DFT results

r2SCAN predicts that a Zn atom (bonded to 4 O; 3.69 Å from the defect) at interstitial H (charge +1; as a hydroxyl; nearest metals In at 2.6 Å, In at 2.6 Å, Zn at 3.7 Å, Zn at 3.7 Å and Zn at 3.8 Å) in amorphous InGaZnO4 of low density (4.75 g/cm³) (remark: not checked against measurements; a learned potential made the glass; without the cell's charged background, about 0.2 eV higher per unit of positive charge; with the core hole its sign may differ) has an initial-state chemical shift of the Zn 1s binding energy from its mean in the defect-free film of -0.58 eV and a change in the atom's initial-state Zn 1s binding energy on introducing the defect of -0.05 eV.